Computed values

Cu2ZnSiSe2S2 [C2] / HSE06 / calculated bandgap: 2.06 eV